{"compound": "the third transition state in the aqueous cleavage of the Si-Si bond of Si(SiH3)(OH)2-SiH3 (a cluster model of silicon) by OH⁻", "system": "4 further explicit waters, etchant at 1 mol/L, associative path; at this point: H transfer", "method": "ωB97M-V/SMD//B3LYP-D4", "IAO net charge q(Si) of the central atom [e]": 1.49, "IAO atomic charge on the departing Si atom [e]": -0.01}